{"formula": "inward migration of boron at the Al/Ni-terminated (110) surface of NiAl", "case": "1.4 × 10¹⁴ B atoms/cm², from the preferred adsorption site to the preferred site up to 2.15 Å below the surface", "xc": "r²SCAN+rVV10 on rescaled rev-vdW-DF2 geometries", "remark": "not checked against measurements", "overall barrier (without zero-point energy) [eV]": 0.97}
{"formula": "the gas-phase dissociation GeMe(NMe2)⁻ → Ge(NMe2)⁻ + CH3", "xc": "ωB97M-V//ωB97X-D3(BJ)", "remark": "not checked against measurements; a ground state's spin is unsure", "dissociation energy at 0 K [eV]": 2.49}
{"formula": "SiHN(C(CH3)(NCH3))(CH3)/Ru(0001)", "xc": "RPBE//rev-vdW-DF2", "remark": "the same calculation in rev-vdW-DF2 missed its lab check", "formation energy (against CH4(g), NH3(g), SiH4(g) and H2(g)) [eV]": 4.02}
{"formula": "silanol-terminated alpha-quartz SiO2(0001) (9.7 OH nm⁻², all geminal)", "case": "ordered monolayer of the silanetriol C4H12O3Si (O-H* + R-Si(OH)3 → O-Si(OH)2R* + H2O, R = butyl)", "xc": "r²SCAN+rVV10 on rev-vdW-DF2 geometries", "remark": "this kind of calculation missed its lab check; the silanes aren't cross-linked; at one density or more, includes a rearrangement of the surface", "packing density with the lowest energy per molecule (out of 3.25 and 4.87) [molecules/nm²]": 4.87}
{"formula": "amorphous 1:1:2 indium-gallium-zinc oxide", "case": "O atom (bonded to 1 In and 2 Zn; to 1 In and 3 Zn without the defect; 2.52 Å from the defect) at an O vacancy holding one H (charge +1; as H on metal; the missing O was bonded to 2 In and 2 Zn; nearest metals In at 1.9 Å, Zn at 2.5 Å, In at 2.6 Å, Zn at 3.0 Å and Zn at 3.4 Å)", "xc": "LAK on r²SCAN geometries", "remark": "such values missed their lab check; a learned potential made the glass", "quadrupole coupling C_Q of ¹⁷O [MHz]": 3.57}
{"formula": "clean m-HfO2(-111)", "case": "Si atom (in C6H16NSi; bonded to 2 H and N, and to O of the surface) of reacted SiH3(NiPr2) (split into C6H16NSi (on O) and H (on Hf)), at a coverage of 0.76/nm²", "xc": "r²SCAN+rVV10", "remark": "other products may be lower", "shortest bond length Si-H [Å]": 1.48, "longest bond length Si-H [Å]": 1.50, "bond length Si-N [Å]": 1.73, "bond length Si-O (to the surface) [Å]": 1.65, "height above the adsorbate-free surface's top heavy atom [Å]": 1.4}
{"formula": "C-covered NbSi2(10-12) surface with Si termination (atomic C adlayer)", "case": "supercell area of 1.53 nm²", "xc": "RPBE//rev-vdW-DF2", "remark": "not checked against measurements", "mean formation energy per adsorbate (0.7 per nm², against CH4(g) and H2(g)) [eV]": 2.16}
{"formula": "PbTa3S6 (lead tantalum sulfide)", "sg": "P6_3/mcm, hexagonal", "case": "cell and coordinates from the r²SCAN meta-GGA", "xc": "PBEsol + Boltzmann transport with a constant relaxation time", "remark": "the same calculation in r2SCAN missed its lab check on Hall coefficients for a constant mean free path; so anisotropic that a polycrystal's value can lie far from the mean", "ordinary weak-field Hall coefficient at 295 K (negative if electron-like) (field along a) [×10⁻¹⁰ m³/C]": 6.84, "ordinary weak-field Hall coefficient at 295 K (negative if electron-like) (field along c) [×10⁻¹⁰ m³/C]": 14.9, "ordinary weak-field Hall coefficient at 295 K (negative if electron-like) (averaged over directions) [×10⁻¹⁰ m³/C]": 9.54}
{"formula": "Cl-covered Cu(111) at a coverage of 6.1 Cl atoms/nm², starting from the clean surface", "case": "reaction HCl(g) → Cl(surface) + 1/2 H2(g), 0.66 nm² supercell", "xc": "RPBE//r²SCAN+rVV10", "remark": "r2SCAN+rVV10 missed its lab check", "mean reaction energy (from zero up to this coverage) [eV]": -0.58}
{"formula": "bixbyite In2O3", "sg": "Ia-3, cubic", "case": "Si_In, In position of site symmetry S6, defect charge +1, defect density 1E20/cm³, electron-phonon scattering not included", "xc": "PBEsol (partly with r²SCAN force constants) + T-matrix and Boltzmann transport", "remark": "the same calculation in r2SCAN missed its lab check on dopants that give free carriers; the defect's scattering is probably a little low", "reduction of the lattice thermal conductivity at 300 K [%]": 8.1, "added thermal resistivity at 300 K [m K/kW]": 6.9}
{"formula": "a-Si3N4 with an areal density of 4.3 per nm² for NH2 and 4.3 per nm² for NH", "case": "bis(acetylacetonato)dioxomolybdenum adsorbed, surface cell area 2.33 nm²", "xc": "transition-state theory on rev-vdW-DF2//r²SCAN+rVV10", "remark": "not checked against measurements; one patch of a glass that a learned potential made; the slab has a lower form", "Arrhenius activation energy of molecular desorption (250 °C) [eV]": 0.91, "log10 of the rate constant of molecular desorption in s⁻¹ (150 °C)": 8.6, "log10 of the rate constant of molecular desorption in s⁻¹ (250 °C)": 10.7, "log10 of the rate constant of molecular desorption in s⁻¹ (350 °C)": 12.1, "log10 of the rate constant of molecular desorption in s⁻¹ (450 °C)": 13.1}
{"formula": "F-terminated Si(100)-(2×1) (one F per dimer atom)", "case": "surface Si atom (bonded to 3 Si, and to Cl of the adsorbate; 1.5 Å below the adsorbate-free surface's top heavy atom) beside reacted BCl3 (split into BCl2F (with F from the slab, with no bond to the surface) and Cl (on Si)), at a coverage of 0.85/nm²", "xc": "r²SCAN ΔSCF on r²SCAN+rVV10 geometries", "remark": "its lab check passed, but had no case like this; other products may be lower", "core-level Si 2p3/2 binding energy (from the vacuum level of the adsorbate-free surface, calibrated to one measured line) [eV]": 106.41, "core-level Si 2p3/2 binding-energy shift (relative to the substrate's own line) [eV]": 0.87, "initial-state part of the Si 2p3/2 shift (relative to the substrate's own line) [eV]": 0.61, "final-state (screening) part of the Si 2p3/2 shift (relative to the substrate's own line) [eV]": 0.26}
{"formula": "Rh", "sg": "Fm-3m", "case": "Rh migration by the vacancy mechanism, path: a nearest-neighbour hop", "xc": "DFT (PBEsol)", "migration barrier [eV]": 2.00}
{"formula": "bare Mo(110) slab", "case": "reaction PhCOOH → C7H5O2* + H* (by C-H scission; PhCOOH = benzoic acid), 1.12 nm² slab cell, gas phase at 10 Pa", "xc": "transition-state theory on rev-vdW-DF2//r²SCAN+rVV10", "remark": "this method missed its lab check on sticking probabilities; assumes that the H is carried off; with estimated vibrations", "log10 of the net rate per site in s⁻¹, ignoring competing reactions (150 °C)": 3.2, "log10 of the net rate per site in s⁻¹, ignoring competing reactions (250 °C)": 4.2, "log10 of the net rate per site in s⁻¹, ignoring competing reactions (350 °C)": 4.3, "log10 of the net rate per site in s⁻¹, ignoring competing reactions (450 °C)": 4.2}
{"formula": "gas-phase conversion of SiH2Cl2 to SiHCl2SiCl3 via silylation by SiHCl3 with release of H2", "xc": "ωB97X-D3(BJ)", "Si-H distance (reacting bond in the first reactant) [Å]": 1.47, "Si-H Mayer bond order (reacting bond in the first reactant)": 0.94, "Hirshfeld charge on the Si in the first reactant [e]": 0.35, "H-Si distance (reacting bond in the second reactant) [Å]": 1.47, "H-Si Mayer bond order (reacting bond in the second reactant)": 0.94}
{"formula": "the reaction Co(CH2CHCH2)(CO)3* → Co(CH2CHCH2)(CO)2* + CO* on Co/Si-terminated CoSi(100) precovered with 3.8 CO per nm²", "case": "1.56 nm² cell", "xc": "optB88-vdW//rev-vdW-DF2", "remark": "the same calculation in rev-vdW-DF2 missed its lab check on clean surfaces' barriers; the barrier may be too high, as the path starts above the reactants' lowest state; an earlier saddle may be higher", "activation barrier from the adsorbed reactant [eV]": 0.45, "energy of the transition state relative to the gas-phase reactant [eV]": -1.71}
{"formula": "OAc⁻ formation via the gas-phase ion-pair process Ni(OAc) + e → OAc⁻ + Ni⁺ + e", "xc": "ωB97M-V//ωB97X-D3(BJ)", "remark": "not checked against measurements", "thermochemical threshold energy at 0 K [eV]": 8.40}
{"formula": "gas-phase reaction AlH2(CH3CH(CH3)O) → AlH2(CH3CHO) + CH3", "xc": "r²SCAN+rVV10//PBE0-D3(BJ)", "remark": "not checked against measurements", "reaction enthalpy at 298 K [kJ/mol]": 318.9}
{"formula": "bare monoclinic WO3(001)", "case": "ordered monolayer of the sulfonic acid C18H38O3S (R-SO3H → RSO3* + H*, R = octadecyl, H* on a surface anion), 3.69 molecules per nm², 2 per cell", "xc": "rev-vdW-DF2", "remark": "this kind of calculation missed its lab check", "monolayer thickness (from the uncoated surface's top atom to the molecules', not counting H) [Å]": 16.8}
{"formula": "hydroxylated m-ZrO2(-111) with 4.5 bridging OH/nm²", "case": "reaction [C4H8O]H* + Ru(EtCp)2 → [C4H8O]Ru(EtCp)* + EtCpH (Ru(EtCp)2 = bis(ethylcyclopentadienyl)ruthenium) at a full inhibitor layer of butanal (bound by butanal + H* → C4H9O*; 3.0 per nm²), surface cell area 1.33 nm²", "xc": "r²SCAN+rVV10", "remark": "not checked against measurements", "reaction energy (from the separated reactants to the adsorbed products) [eV]": 1.00}
{"formula": "polar orthorhombic ZrO2 (space group Pca2_1) with 3.12% of the cations replaced by In and 3.12% by Nb", "case": "0 GPa, Zr30InNbO64 quasirandom supercell, single configuration", "xc": "r²SCAN+rVV10", "volume per cation site [Å³]": 33.86, "mean polar displacement of the anions from their fluorite sites [Å]": 0.286}
{"formula": "gaseous GaHFCl", "case": "name: chlorofluorohydridogallium", "xc": "binary-encounter-Bethe (BEB) theory on Hartree-Fock orbitals with an ωB97M-V threshold", "remark": "not checked against measurements", "total electron-impact ionization cross section at 15 eV [Å²]": 0.536, "total electron-impact ionization cross section at 20 eV [Å²]": 1.98, "total electron-impact ionization cross section at 30 eV [Å²]": 4.16, "total electron-impact ionization cross section at 50 eV [Å²]": 6.14, "total electron-impact ionization cross section at 70 eV [Å²]": 6.74, "total electron-impact ionization cross section at 100 eV [Å²]": 6.79}
{"formula": "layered hexagonal (held flat) Al0.67Sc0.33N with Y on 8.33% of the cation sites", "case": "clamped to the wurtzite phase's (0001) plane at -1% biaxial strain, one quasi-random Al28Sc16Y4N48 cell", "xc": "DFT (r2SCAN)", "remark": "not checked against measurements", "lattice constant a [Å]": 3.295, "lattice constant c [Å]": 4.646}
{"formula": "orthorhombic (oIII, Pca2_1) HfO2 with 3.12% of its oxygen sites left vacant without charge compensation", "case": "film orientation: (111), biaxial strain: 0%, cell: Hf32O62, single domain, long axis: 1, polarization direction (fluorite reference): 3", "xc": "DFT (PBEsol)", "remark": "not checked against measurements", "elastic constant C44 [GPa]": 90, "elastic constant C55 [GPa]": 93, "elastic constant C66 [GPa]": 133}